| compound | space group | case | functional | remark | result |
|---|---|---|---|---|---|
| surface reaction MoCl₄_ads → MoCl₃_ads + Cl_ads on Mo(321) with 7.2 × 10¹⁴ cm⁻² of preadsorbed Cl | - | lateral cell area: 1.11 nm² | optB88-vdW//rev-vdW-DF2 | the same calculation in rev-vdW-DF2 missed its lab check on clean surfaces' barriers; the saddle has no imaginary mode on a rigid slab; the layer rearranges into a higher form than its reference, and a lower one may exist; the saddle is mainly another motion than the bond's breaking | energy of the transition state relative to the gas-phase reactant -2.90 eV; energy of the transition state less that on the clean surface, both relative to the gas 2.93 eV |
| beta-Ga2O3 | C2/m | Fe on Ga's site next to Zn on Ga's site, charge +1, spin 3/2, on the Ga site with 4 O at a mean 1.84 Å and the Ga site with 6 O at a mean 2.00 Å, about C1 symmetry, nucleus: O with 1 Fe at 1.90 Å and 3 Ga at 1.92 to 2.17 Å, 1.9 Å from the atom with the most spin | hybrid DFT (HSE06) | the ground state is unsure | isotropic ¹⁷O hyperfine coupling a -2.15 MHz; axial ¹⁷O hyperfine coupling b (A∥ = a + 2b) 5.01 MHz; quadrupole coupling eQVzz/h of ¹⁷O -5.46 MHz; field-gradient asymmetry η 0.67; net spin on the atom (in its Voronoi cell) -0.073 electrons; net p spin on the atom (in its PAW sphere) -0.068 electrons |